Formula & Space group & Method & Result \\
\hline
monoclinic Cr₂VSe₄ & No. 12 & DFT (r2SCAN) & formation enthalpy -0.9 eV/atom \\
orthorhombic K₂ZnO₂ & No. 72 & DFT (r2SCAN) & high-frequency dielectric constant 3.07; ionic dielectric constant 8.78; optical refractive index 1.75; n_max − n_min 0.113; sub-bandgap reflectance 0.075; electronic polarizability volume 8.14 Å³ per formula unit \\